DFT results

BaRhAsO6 (P-31c, #163) by vdW-DF-C09 → largest single-site spin moment (m_max) 0.924 μB
In6NSb2PAs2 (Cm, #8), +2.4% biaxial strain in the (001) plane by r2SCAN → unit-cell edge length a 16.33 Å, unit-cell edge length b 4.344 Å, unit-cell parameter c 9.879 Å, D_calc 5.562 g/cc, mean nearest-neighbour distance 2.530 Å, minimum first-shell distance around Sb 2.756 Å
WPbS2Se2 (P3m1, #156) by SCAN → density of states within about 0.2 eV of the Fermi energy 0.339 states/eV per atom
Mo2VSi2 (P4/mbm, #127), +1.2% biaxial strain in the (001) plane by LDA → density of states within about 0.2 eV of the Fermi energy 0.861 states/eV per atom
HfTi2PdNi3P4 (Pm), -1% biaxial strain in the (001) plane by r2SCAN → unit-cell edge length a 6.091 Å, unit-cell edge length b 3.587 Å, unit-cell parameter c 7.039 Å, D_calc 7.349 g/cc, mean nearest-neighbour distance 2.331 Å, minimum first-shell distance around Pd 2.340 Å
MgSc2Rh (P4/mmm) by r2SCAN → ΔE_f -0.57 eV/atom
Nb5Se3S (Cm, #8) by optPBE-vdW → density of states within about 0.2 eV of the Fermi energy 0.574 states/eV per atom
MnCu4S5 (I-4, #82), +1% biaxial strain in the (001) plane by BEEF-vdW (remark: doubtful: the smearing may have much effect on the result) → magnetic moment per atom 0.11 Bohr magnetons per atom
Ti3Ru5 (Cmmm, #65) by MACE-MPA-0 (machine-learned potential) → mean atomic volume 14.4 Å^3/atom
Ti2FeCo9 (P4/mmm, #123) by PBEsol+SOC → density of states within about 0.4 eV of the Fermi energy 1.300 states/eV per atom, largest single-site spin moment (m_max) 2.384 μB, largest orbital moment magnitude on any atom 0.066 μB
Hf2Zr2S5Te3 (Pm) by r2SCAN+D3(BJ) → density of states within about 0.4 eV of the Fermi energy 0.150 states/eV per atom
Pd6SbTe2 (I4mm, #107), at 5 GPa by PBEsol → computed bandgap 0.00 eV
CaBi2NbO6 (R3, #146) by PBEsol → density of states within about 0.2 eV of the Fermi energy 0.217 states/eV per atom
Ti2VSSe5 (P3m1), +1.5% shear strain between [11-20] and [1-100] by LDA → density of states within about 0.2 eV of the Fermi energy 0.410 states/eV per atom, spin polarisation near the Fermi level 25.45 %, largest single-site spin moment (m_max) 1.051 μB
Ta2W3Mo2 (R-3m), -2% biaxial strain in the (0001) plane by r2SCAN → mean atomic volume 16.0 Å^3/atom
Ru3ZnSi2 (P4/mmm, #123), at 12 GPa by PBEsol → mean atomic volume 12.1 Å^3/atom